Simulation summary

With LAK on r2SCAN geometries, we obtain for an O atom (bonded to 1 In and 2 Ga; 3.98 Å from the defect) at an O vacancy (charge +2; the missing O was bonded to 2 In and 2 Ga; nearest metals Ga at 2.0 Å, Ga at 2.3 Å, In at 2.5 Å, In at 2.5 Å and Ga at 3.0 Å) in amorphous InGaZnO4 (cooled at 3 K/ps) (remark: such values missed their lab check; a learned potential made the glass) a ¹⁷O quadrupolar coupling constant C_Q of 4.75 MHz.